DFT results

GaSc3O6 (R-3) by r²SCAN => crystal density 4.39 g/cc, signed distance to the hull of all other phases (positive above) 11 meV/atom, E_coh 6.60 eV per atom
Ga6Au4Ni5 (I4/mmm) by r²SCAN => formation energy from the elements -0.2 eV per atom
ordered GeSe0.2S0.8 (C2/m) by HSE => theoretical bandgap 0.1 eV
Mg2CuLiRb2Te4 (C222) by r2SCAN+rVV10 => atomic volume 30 A^3/atom